Simulation summary

α-cristobalite SiO₂ (101) with silanol number α_OH = 4.9 nm⁻² (single silanols), C atom (in C5H13O2Si; bonded to 2 H and 2 C) of the adsorbed product of the step O-H* + Si(nPr)(OMe)3 → O-Si(nPr)(OMe)2* + MeOH, adsorption density 0.61 nm⁻²; PBEsol ΔSCF on r²SCAN+rVV10 geometries (remark: not checked against measurements; the product may have lower forms); core-level C 1s binding-energy shift (relative to C bonded to 2 H and 2 C in gaseous Si(nPr)(OMe)3) -0.07 eV